First-principles data

Compound; Space group; System; Method; Result
YAG (Al5O12Y3); -; Re_Y center; r²SCAN; "distance between Re and its nearest neighbor O in the +4 charge state 2.02 Å; distance of the Re atom from the lattice site, charge +4 0.01 Å; distance between Re and its nearest neighbor O in the +3 charge state 2.05 Å; distance of the Re atom from the lattice site, charge +3 0.00 Å; distance between Re and its nearest neighbor O in the -1 charge state 2.04 Å; distance of the Re atom from the lattice site, charge -1 0.82 Å"
zircon-type HfO4Si; -; Re_Hf center; DD-RSH-CAM; "distance between Re and its nearest neighbor O in the +3 charge state 1.91 Å; distance of the Re atom from the lattice site, charge +3 0.00 Å; distance between Re and its nearest neighbor O in the +2 charge state 2.00 Å; distance of the Re atom from the lattice site, charge +2 0.00 Å; distance between Re and its nearest neighbor O in the +1 charge state 1.99 Å; distance of the Re atom from the lattice site, charge +1 0.19 Å"
ferroelectric LiNbO3; -; Re_Li center; HSE06; "distance between Re and its nearest neighbor O in the +3 charge state 2.02 Å; distance of the Re atom from the lattice site, charge +3 0.18 Å; distance between Re and its nearest neighbor O in the +2 charge state 2.04 Å; distance of the Re atom from the lattice site, charge +2 0.37 Å; distance between Re and its nearest neighbor O in the 0 charge state 2.09 Å; distance of the Re atom from the lattice site, charge 0 0.43 Å"
Pb2ZrTiO6; R3m; Re on Zr's site; r²SCAN; "distance between Re and its nearest neighbor O in the 0 charge state 2.00 Å; distance of the Re atom from the lattice site, charge 0 0.15 Å; distance between Re and its nearest neighbor O in the -1 charge state 2.00 Å; distance of the Re atom from the lattice site, charge -1 0.13 Å; distance between Re and its nearest neighbor O in the -2 charge state 2.05 Å; distance of the Re atom from the lattice site, charge -2 0.09 Å"